DFT results

FePd₂Ni in P4/mmm, (001) in-plane biaxial strain of +1% by DFT (LDA) => net magnetization 1.12 μ_B/atom
Fe₄USi₄ in I4/m by DFT-PBEsol (remark: not the ground state; doubtful) => net magnetization 0.22 μ_B/atom
CaNbVO6 in P-1, P-1 order with 67% unlike pairs by MACE-MPA-0 (machine-learned potential) => atomic volume 13.6 Å3/atom
FeYC₂ in P4/nmm, constrained to the LuFeC₂ lattice by hybrid DFT (HSE06) => computed electronic band gap 0.00 eV
NiSrSO₆ in P312 by DFT-PBEsol (remark: doubtful) => low-frequency dielectric constant 11.7
ZrCdTlKS₄ in I222 by TASK => CBM effective mass 1.03 m0
Ga5Al3Se7S in P3m1 by PET-OMat-S+D3(BJ) (machine-learned potential) => stiffness matrix element C44 8.85 GPa, VRH Poisson's ratio 0.243
Ge₇Si₄C₃ in R3m by PET-OMat-S (machine-learned potential) => stiffness matrix element C44 52.09 GPa, VRH Poisson's ratio 0.238, empirical-model Hv 8.482 GPa, v_L (polycrystal) 6.061 km s⁻¹, v_t (polycrystal) 3.553 km s⁻¹, Debye temperature derived from elastic moduli 451.6 K
Ga₅N₂Sb₃ in R3m by DFT (r2SCAN) => atomic volume 21.5 Å3/atom
Al₂CuRuCo in P4mm, strained +5.4% in shear between [001] and [100] by PET-MAD-S 1.6 (machine-learned potential) => elastic strain energy 14.65 meV per atom, τ 7.090 GPa
N in P63/mmc by DFT (LDA) => atomic volume 17.6 Å3/atom
MgMnCo2 in R-3m, on the lattice of MgMnRh2 by DFT-PBEsol (remark: doubtful) => net magnetization 0.00 μ_B/atom
Pt₇Mn in Cmmm by r2SCAN+SOC => computed electronic band gap 0.00 eV
Co3CuN in Pm-3m by hybrid DFT (HSE06) => computed electronic band gap 0.00 eV
GaBN₂ in P-4m2, -1% uniaxial deformation along [110] by DFT (r2SCAN) => atomic volume 8.4 Å3/atom
CdCu₂GeTe₄ in P1 by MACE-MPA-0 (machine-learned potential) => E_form -0.16 eV per atom